When SrSe3 [Pc] is calculated with r2SCAN+rVV10 shifted to the HSE06 gap, the long-wavelength refractive index is 2.79, the ε<sub>inf</sub> is 7.79, the index of refraction at 589 nm is 3.24, the long-wavelength refractive-index anisotropy is 0.827, the birefringence Δn at 589 nm is 1.362 and the optical absorption edge at 1 μm⁻¹ (direct transitions only) is 1.36 eV.